Simulation summary

When the complex formed by a substitutional In dopant and a substitutional Al dopant (InSi–AlSi) in diamond cubic elemental silicon (charge -1, spin 1/2, about C3v symmetry, nucleus: Si with 4 Si at 2.35 to 2.36 Å, 3.68 Å from the atom with the most spin, mean of 3 alike) is calculated with HSE06 (remark: the isotropic part lacks core polarization), the principal ²⁹Si hyperfine value (smallest in size) is -16.4 MHz, the principal ²⁹Si hyperfine value (middle in size) is -17.0 MHz and the principal ²⁹Si hyperfine value (largest in size) is -27.1 MHz.
We ran HSE06 on Si at the Hf position (SiHf) in baddeleyite-type hafnium dioxide (charge -1, spin 1/2, about C1 symmetry, nucleus: Si with 3 O at 1.67 to 1.70 Å, part of the defect and with the most spin) (remark: the isotropic part lacks core polarization) and found that its principal ²⁹Si hyperfine value (smallest in size) is -1689 MHz, its principal ²⁹Si hyperfine value (middle in size) is -1690 MHz and its principal ²⁹Si hyperfine value (largest in size) is -1870 MHz.
We ran HSE06 on N on O's site in ZrSiO4 in I41/amd (charge 0, spin 1/2, about Cs symmetry, nucleus: Si with 3 O at 1.62 Å and 1 N at 1.71 Å, 1.71 Å from the atom with the most spin) (remark: the isotropic part lacks core polarization) and found that its principal ²⁹Si hyperfine value (smallest in size) is 32.4 MHz, its principal ²⁹Si hyperfine value (middle in size) is 33.2 MHz and its principal ²⁹Si hyperfine value (largest in size) is 35.9 MHz.
When O on C's site in 4H-SiC in P63mc (4H polytype, charge +1, spin 1/2, on the hexagonal site of C, about Cs symmetry, nucleus: Si with 4 C at 1.88 to 1.89 Å, 3.09 Å from the atom with the most spin, mean of 2 alike) is calculated with HSE06 (remark: the isotropic part lacks core polarization), the principal ²⁹Si hyperfine value (smallest in size) is -29.2 MHz, the principal ²⁹Si hyperfine value (middle in size) is -29.8 MHz and the principal ²⁹Si hyperfine value (largest in size) is -33.1 MHz.
When N on O's site next to interstitial H in Si2N2O in Cmc21 (charge -1, spin 1/2, about Cs symmetry, nucleus: Si with 1 O at 1.63 Å and 3 N at 1.71 to 1.73 Å, 3.02 Å from the atom with the most spin, mean of 2 alike) is calculated with HSE06 (remark: this charge is never the stable one; the isotropic part lacks core polarization), the principal ²⁹Si hyperfine value (smallest in size) is -49.9 MHz, the principal ²⁹Si hyperfine value (middle in size) is -50.2 MHz and the principal ²⁹Si hyperfine value (largest in size) is -56.9 MHz.
We ran HSE06 on the complex formed by a H interstitial defect and C at the O position (H_i–C_O) in α-quartz silicon dioxide in P3_221 (charge 0, spin 1/2, about C1 symmetry, nucleus: Si with 3 O at 1.61 to 1.62 Å and 1 C at 1.80 Å, 1.8 Å from the atom with the most spin, mean of 2 alike) (remark: the isotropic part lacks core polarization) and found that its principal ²⁹Si hyperfine value (smallest in size) is 46.2 MHz, its principal ²⁹Si hyperfine value (middle in size) is 50.8 MHz and its principal ²⁹Si hyperfine value (largest in size) is 52.9 MHz.
When a Si vacancy (VSi) in zinc-blende Si0.5Ge0.5 (an ordered alloy, charge +1, spin 1/2, about C3v symmetry, nucleus: Si with 4 Ge at 2.40 to 2.43 Å, 5.95 Å from the atom with the most spin, mean of 3 alike) is calculated with HSE06 (remark: sensitive to the k-mesh; the isotropic part lacks core polarization), the principal ²⁹Si hyperfine value (smallest in size) is -7.36 MHz, the principal ²⁹Si hyperfine value (middle in size) is -7.72 MHz and the principal ²⁹Si hyperfine value (largest in size) is -16.9 MHz.
When a Si vacancy (VSi) in hafnon (hafnium orthosilicate) (charge +1, spin 3/2, about Cs symmetry, nucleus: Si with 5 O at 1.65 to 1.78 Å, part of the defect, 3.28 Å from the atom with the most spin) is calculated with HSE06 (remark: this charge is never the stable one; a lower, rearranged state exists; the state is in doubt; the ground state is unsure; the isotropic part lacks core polarization), the principal ²⁹Si hyperfine value (smallest in size) is 8.43 MHz, the principal ²⁹Si hyperfine value (middle in size) is 8.86 MHz and the principal ²⁹Si hyperfine value (largest in size) is 9.07 MHz.
When Al on Si's site next to C on N's site in beta-Si3N4 in P63/m (charge +1, spin 1/2, on the N site with 3 Si at a mean 1.73 Å, about C1 symmetry, nucleus: Si with 4 N at 1.67 to 1.96 Å, 2.86 Å from the atom with the most spin) is calculated with HSE06 (remark: the isotropic part lacks core polarization), the principal ²⁹Si hyperfine value (smallest in size) is -24.9 MHz, the principal ²⁹Si hyperfine value (middle in size) is -25.7 MHz and the principal ²⁹Si hyperfine value (largest in size) is -36.4 MHz.